{"formula": "GeBiTe3", "sg": "R-3", "xc": "PET-OMat-S+D3(BJ) (machine-learned potential)", "min. optical phonon freq. at Γ (imag. as negative) [cm⁻¹]": 26.27}
{"formula": "Nb4GaSi", "sg": "I422", "xc": "DFT (PBEsol)", "min. optical phonon freq. at Γ (imag. as negative) [cm⁻¹]": 127.5}
{"formula": "BaAuCuGe2", "sg": "I-4m2", "xc": "PET-OMat-S (machine-learned potential)", "min. optical phonon freq. at Γ (imag. as negative) [cm⁻¹]": 18.40}
{"formula": "CoNi3", "sg": "R-3m", "case": "under biaxial strain of +2.4% in the (0001) plane", "xc": "DFT (PBEsol)", "min. optical phonon freq. at Γ (imag. as negative) [cm⁻¹]": 112.2}